1. Ba₃AlF₉ (Pnma, orthorhombic), vacancy on the F sublattice (V_F), Wyckoff site 4c, atomic coordinates 0.36, 0.25, 0.65: DD-RSH-CAM transition level above valence band (+1/0) 9.43 eV, transition level below conduction band (+1/0) 3.32 eV, transition level above valence band (0/-1) 10.74 eV, transition level below conduction band (0/-1) 2.01 eV